DFT results

When a free-standing (101) slab of tetragonal (P42/nmc) ZrO2 with 6 cation layers (indexed on a 3.6 × 3.6 × 5.2 Å cell, with 2 H2O taken up on each face, doped with 1 Si for Zr per 45 Å² cell, dopants in the second cation layer) is calculated with r2SCAN+rVV10 (remark: not checked against measurements; sensitive to the arrangement of H; the k-mesh can miss a band edge), the ionisation energy at the face closer to the dopants is 7.11 eV, the ionization energy I of the face farther from the dopants is 6.81 eV, the electron affinity (E_vac − E_C), near-dopant face is 2.55 eV, the EA (far face) is 2.25 eV and the calculated band-gap energy (counting any surface states) is 4.6 eV. When the 6-cation-layer rutile (P42/mnm) SnO2(110) slab in vacuum (unpassivated slab, 2×1 in-plane supercell, 1 Ge in place of Sn per 43 Å², dopants mid-slab) is calculated with one-shot HSE06 on r2SCAN+rVV10 orbitals and geometries (remark: not checked against measurements; the k-mesh can miss a band edge), the IP (surface with the higher vacuum level) is 8.68 eV, the ionisation energy I measured to the lower of the slab's two vacuum levels is 8.61 eV, the electron affinity referenced to the higher of the slab's two vacuum levels is 6.32 eV, the E_EA on the low-vacuum-level side of the slab is 6.25 eV and the calculated band-gap energy (counting any surface states) is 2.4 eV. We ran one-shot HSE06 on r2SCAN+rVV10 orbitals and geometries on a free-standing ZrO2 slab (parent phase: non-polar orthorhombic Pbcn, orientation: (010), cation layers: 6) (indexed in a 5.0 × 5.6 × 5.2 Å basis, double-sided H2O adsorption, 1 per side per 26 Å² cell) (remark: this method missed its lab check; the Pbcn crystal isn't quite a minimum; it may have no barrier to the lower form; sensitive to the arrangement of H; only metastable; the k-mesh can miss a band edge) and found that its ionization energy from the bulk VBM averaged over both surfaces is 8.29 eV. We ran r2SCAN+rVV10 on a free-standing (001) film of 6 cation layers cut from monoclinic (P21/c) ZrO2 (2×1 cell, bare, doped with 1 Sr for Zr and 1 O vacancy per 54 Å² cell, dopants in the middle layers) (remark: not checked against measurements; the doped film is only metastable; the k-mesh can miss a band edge) and found that its IP (surface with the higher vacuum level) is 8.12 eV, its ionisation energy I measured to the lower of the slab's two vacuum levels is 7.53 eV, its electron affinity referenced to the higher of the slab's two vacuum levels is 4.36 eV, its E_EA on the low-vacuum-level side of the slab is 3.78 eV and its calculated band-gap energy (counting any surface states) is 3.8 eV. When an unsupported ultrathin film of alpha-phase Al2O3 (corundum, R-3c) consisting of 7 cation layers parallel to (0001) (clean 2×2 slab cell, 1 La replacing Al per 78 Å² cell, dopants in the surface cation layer, indices w.r.t. the 4.8 × 4.8 × 13.0 Å cell) is calculated with r2SCAN+rVV10 (remark: not checked against measurements; the k-mesh can miss a band edge), the ionisation energy at the face closer to the dopants is 5.01 eV and the ionization energy I of the face farther from the dopants is 6.45 eV. When a free-standing (001) film of 6 cation layers cut from monoclinic (P21/c) Hf0.5Zr0.5O2 (Hf and Zr in alternate planes, 2×1 cell, bare, doped with 2 Lu for Hf and 1 O vacancy per 53 Å² cell, dopants in the outermost cation layer at the face with the lower vacuum level before doping) is calculated with r2SCAN+rVV10 (remark: not checked against measurements; the k-mesh can miss a band edge; 4f levels left out), the surface ionization energy, face with the higher undoped-film vacuum level is 7.76 eV, the I_P at the lower-vacuum-level face (pre-doping) is 6.88 eV, the electron affinity of the surface that had the higher vacuum level before doping is 3.76 eV, the χ, face with the lower vacuum level pre-doping is 2.88 eV and the calculated band-gap energy (counting any surface states) is 4.0 eV. When an unsupported (001) nanosheet comprising 6 cationic layers of orthorhombic Pca21-ZrO2 (polar axis along c, 1×2 supercell (53 Å²) with 2 OH⁻ adsorbed on the positive surface and 2 H⁺ on the negative surface, 2 Nd substituting for Zr and 1 oxygen vacancy, dopants in the outermost cation layer of the negative polar surface) is calculated with r2SCAN+rVV10 (remark: not checked against measurements; sensitive to the arrangement of H; the k-mesh can miss a band edge; 4f levels left out), the ionization potential of the positively poled surface is 6.70 eV, the IP on the negative side of the polarization is 5.96 eV, the electron affinity of the positive polar surface is 2.65 eV, the E_ea (negatively polarised face) is 1.91 eV and the calculated band-gap energy (counting any surface states) is 4.0 eV. When a free-standing (001) film of 6 cation layers cut from antipolar orthorhombic (Pbca) ZrO2 (indexed on a 10.1 × 5.3 × 5.1 Å cell, bare, doped with 2 La for Zr and 1 O vacancy per 53 Å² cell, dopants in the second cation layer) is calculated with one-shot HSE06 on r2SCAN+rVV10 orbitals and geometries (remark: not checked against measurements; the k-mesh can miss a band edge), the ionisation energy at the face closer to the dopants is 8.61 eV, the ionization energy I of the face farther from the dopants is 7.33 eV, the electron affinity (E_vac − E_C), near-dopant face is 3.95 eV, the EA (far face) is 2.67 eV and the calculated band-gap energy (counting any surface states) is 4.7 eV. When a free-standing (101) slab of tetragonal (P42/nmc) ZrO2 with 6 cation layers (Miller indices referred to the 3.6 × 3.6 × 5.2 Å cell, unpassivated, 1 Sn_Zr per 45 Å² surface cell, dopants in the middle layers) is calculated with one-shot HSE06 on r2SCAN+rVV10 orbitals and geometries (remark: not checked against measurements; the k-mesh can miss a band edge), the VBM depth below the mean vacuum level of the two faces is 7.88 eV, the electron affinity averaged over both surfaces is 2.43 eV and the calculated band-gap energy (counting any surface states) is 5.5 eV. When a free-standing HfO2 slab (parent phase: non-polar orthorhombic Pbcn, orientation: (010), cation layers: 6) (indexed in a 4.9 × 5.7 × 5.2 Å basis, double-sided H2O adsorption, 2 per side per 25 Å² cell) is calculated with r2SCAN+rVV10 (remark: the same calculation in HSE06 missed its lab check; it may have no barrier to the lower form; sensitive to the arrangement of H; only metastable; the k-mesh can miss a band edge), the depth of the bulk valence band maximum below the higher of the two surface vacuum levels is 6.76 eV and the bulk-referenced ionization potential on the side with the lower vacuum level is 6.73 eV. We ran one-shot HSE06 on r2SCAN+rVV10 orbitals and geometries on an unsupported (111) nanosheet comprising 6 cationic layers of m-ZrO2 (P21/c) (2 Zr of the outermost cation layer replaced by Al, with 1 O vacancy, per 49 Å² cell, no adsorbates) (remark: not checked against measurements; the k-mesh can miss a band edge) and found that its ionisation energy at the face closer to the dopants is 8.08 eV, its ionization energy I of the face farther from the dopants is 7.81 eV, its electron affinity (E_vac − E_C), near-dopant face is 2.76 eV, its EA (far face) is 2.48 eV and its calculated band-gap energy (counting any surface states) is 5.3 eV. When a free-standing (101) slab of tetragonal (P42/nmc) ZrO2 with 6 cation layers (planes indexed in a 3.6 × 3.6 × 5.2 Å lattice, bare surfaces, 1 beryllium replacing zirconium and 1 oxygen vacancy per 45 Å² cell, dopants in the middle of the film) is calculated with r2SCAN+rVV10 (remark: not checked against measurements; the doped film is only metastable; the k-mesh can miss a band edge), the IP (surface with the higher vacuum level) is 7.15 eV, the ionisation energy I measured to the lower of the slab's two vacuum levels is 6.85 eV, the electron affinity referenced to the higher of the slab's two vacuum levels is 2.95 eV, the E_EA on the low-vacuum-level side of the slab is 2.65 eV and the calculated band-gap energy (counting any surface states) is 4.2 eV. We ran r2SCAN+rVV10 on an unsupported (001) nanosheet comprising 6 cationic layers of orthorhombic Pca21-Hf0.5Zr0.5O2 (after uptake of 2 NH3 on each of the two surfaces of a 26 Å² cell, polar axis [001], Hf and Zr occupying alternate planes, face polarity assigned from the original cut) (remark: not checked against measurements; the film left that phase as it relaxed, and what it became depends on the search; sensitive to the arrangement of H; the k-mesh can miss a band edge) and found that its ionization potential of the positively poled surface is 4.35 eV and its IP on the negative side of the polarization is 4.36 eV. We ran one-shot HSE06 on r2SCAN+rVV10 orbitals and geometries on the 5-cation-layer CeO2(111) slab (fluorite, Fm-3m) in vacuum (peroxide-type oxygen adsorption on both sides, 2 O per side per 51 Å² cell) (remark: this method missed its lab check; the k-mesh can miss a band edge) and found that its ionization energy from the bulk VBM averaged over both surfaces is 8.02 eV. When a freestanding (0001)-oriented film of wurtzite ZnO (P63mc, 10 cation layers thick) (2×2 in-plane cell, positive termination decorated with F⁻ and negative termination with H⁺, 2 of each per 36 Å²) is calculated with r2SCAN+rVV10 (remark: the same calculation in HSE06 missed its lab check; sensitive to the arrangement of H; the k-mesh can miss a band edge), the bulk-referenced IP on the positive side of the polarization is 7.14 eV and the ionization energy from the bulk VBM at the negative polar surface is 4.66 eV. When an unsupported (0001) film of hexagonal (P-3m1) La2O3, 6 cation layers thick (hkl referred to a 3.9×3.9×6.1 Å cell, p(2×2) surface cell, clean surfaces, 2 Sr substituting La and 1 O vacancy per 53 Å², dopants at the film centre) is calculated with r2SCAN+rVV10 (remark: not checked against measurements; the k-mesh can miss a band edge), the IP (surface with the higher vacuum level) is 5.69 eV, the ionisation energy I measured to the lower of the slab's two vacuum levels is 5.47 eV, the electron affinity referenced to the higher of the slab's two vacuum levels is 2.02 eV, the E_EA on the low-vacuum-level side of the slab is 1.80 eV and the calculated band-gap energy (counting any surface states) is 3.7 eV.